Simulation summary

[r2SCAN] ordered Cd0.5Zn0.5Se0.5Te0.5 [R3m, rhombohedral], -0.8% (10-10) biaxial strain: perpendicular strain ε⊥ along the (10-10) normal = 0.734 %
[r2SCAN] ordered Sr0.5Ca0.5S [R-3m, rhombohedral], +3% (10-10) biaxial strain: perpendicular strain ε⊥ along the (10-10) normal = -1.911 %
[r2SCAN] ZnGeN2 [R-3m, rhombohedral], +2% (10-10) biaxial strain: perpendicular strain ε⊥ along the (10-10) normal = -1.012 %
[HSE06] LuCuO2 [R-3m], +1% biaxial strain in the (10-10) plane: perpendicular strain ε⊥ along the (10-10) normal = -0.768 %
[r2SCAN] ordered Mg0.5Zn0.5S0.5Se0.5 [R3m, rhombohedral], -1.5% (10-10) biaxial strain: perpendicular strain ε⊥ along the (10-10) normal = 1.370 %
[HSE06] YSc2AlN4 [R-3m], -1.6% biaxial strain in the (10-10) plane: perpendicular strain ε⊥ along the (10-10) normal = 1.069 %
[r2SCAN] MgCdHg3S5 [R3m], -1.5% biaxial strain in the (10-10) plane: perpendicular strain ε⊥ along the (10-10) normal = 1.733 %
[PBEsol] ordered Mg0.6Zn0.4Se0.4Te0.6 [R3m, rhombohedral], +1% (10-10) biaxial strain: perpendicular strain ε⊥ along the (10-10) normal = -0.925 %